First-principles data

Y3NiLiCuAl3 in P-62c (+2.4% biaxial strain in the (0001) plane) was studied in BEEF-vdW, where its density of states within about 0.4 eV of the Fermi level equals 0.811 states/eV per atom.
Within PBEsol, pyrite-type PdSe2 (at 4 GPa) is found to have a density of states within about 0.4 eV of the Fermi level of 0.553 states/eV per atom.
Cu2Cr3TaS8 in R-3m (spins up-up-down) was studied in PBEsol, where its density of states within about 0.4 eV of the Fermi level equals 0.281 states/eV per atom, its spin polarisation near the Fermi level equals 17.62 %, its largest spin moment on one atom equals 2.409 μB and its energy relative to the parallel start equals -1.015 meV per Cr atom.
Within r²SCAN, Ta2NbC3 in Cmcm is found to have a density of states within about 0.4 eV of the Fermi level of 0.303 states/eV per atom.
Within optB88-vdW, HfZr3STe7 in P3m1 is found to have a density of states within about 0.4 eV of the Fermi level of 0.315 states/eV per atom.
Within r²SCAN, Sn3PtNi12 in P4/mmm is found to have a density of states within about 0.4 eV of the Fermi level of 0.884 states/eV per atom, a spin polarisation near the Fermi level of -39.27 % and a largest spin moment on one atom of 0.729 μB.
PuPt3 in P4/mmm was studied in HISS (remark: not the ground state), where its density of states within about 0.4 eV of the Fermi level equals 0.545 states/eV per atom and its largest spin moment on one atom equals 4.172 μB.
Within r²SCAN, MnZn6 in Cmmm is found to have a density of states within about 0.4 eV of the Fermi level of 0.365 states/eV per atom, a spin polarisation near the Fermi level of -36.93 % and a largest spin moment on one atom of 3.298 μB.